Calculated properties

- SrS2 (Immm): DFT (PBEsol) energy of formation -1.41 eV per atom
- Ba2Au4ZnGaIn2 (C222, No. 21): DFT (LDA) (remark: doubtful: it includes the strain energy of another functional's geometry) energy of formation -0.52 eV per atom
- InAlTe2 (C2/m, No. 12): vdW-DF3-opt1 (remark: doubtful: it includes the strain energy of another functional's geometry) energy of formation -0.26 eV per atom
- RbIO3 (Pmn2_1, No. 31): DFT (LDA) (remark: doubtful: it includes the strain energy of another functional's geometry) energy of formation -1.17 eV per atom
- HfZrCu2 (P4mm, No. 99): MACE-MPA-0 (machine-learned potential) energy of formation -0.16 eV per atom
- In3GaAs4 (R3m, No. 160): DFT (r2SCAN) energy of formation -0.39 eV per atom
- Nb3Ru (Fm-3m, No. 225): SCAN+rVV10 energy of formation -0.27 eV per atom
- In2P2S2Te5Se (P1): DFT (r2SCAN) energy of formation -0.21 eV per atom
- K2NaAs (F-43m, No. 216): hybrid DFT (HSE06) energy of formation -0.36 eV per atom
- B5N2P2As (I-4m2, No. 119): TPSS (remark: doubtful: it includes the strain energy of another functional's geometry) energy of formation -0.10 eV per atom
- WAl5 (P6322): DFT (LDA) (remark: doubtful: it includes the strain energy of another functional's geometry) energy of formation -0.17 eV per atom
- Al6BAs7 (R3m, No. 160): DFT (r2SCAN) energy of formation -0.45 eV per atom
- ZrAl2B6 (R-3m, No. 166): RPA@r²SCAN energy of formation -0.29 eV per atom
- CuGaO2 (I-42d, No. 122): DFT (PBEsol) energy of formation -1.20 eV per atom
- BaPt3Ga2 (P6/mmm, No. 191): DFT (PBEsol) energy of formation -0.83 eV per atom
- Ti2MoCu (Fm-3m, No. 225): PET-OMat-S (machine-learned potential) energy of formation -0.12 eV per atom
- Ba3SrAsBiO (Imm2, No. 44): SevenNet-l3i5 (machine-learned potential) energy of formation -1.52 eV per atom
- Au3TaTe4 (P-43m, No. 215): DFT (r2SCAN) (remark: doubtful: two programs disagree under PBEsol) energy of formation -0.26 eV per atom
- Ag2CuRu (I-4m2, No. 119): WC (remark: doubtful: it includes the strain energy of another functional's geometry) energy of formation 0.55 eV per atom
- Ni2AgGa (I4/mmm, No. 139): PET-OMat-S (machine-learned potential) energy of formation -0.10 eV per atom
- LiLa2AuO2Se2 (P-4m2, No. 115): r²SCAN+D3(BJ)-ATM energy of formation -2.43 eV per atom
- ZrCuGe (P-62m, No. 189): hybrid DFT (HSE06) (remark: doubtful: it includes the strain energy of another functional's geometry) energy of formation -0.60 eV per atom
- Ba2Mg2P2O (I4/mmm, No. 139): vdW-DF2 energy of formation -1.62 eV per atom
- CuGeTe (Pmn2_1, No. 31): DFT (r2SCAN) energy of formation 0.11 eV per atom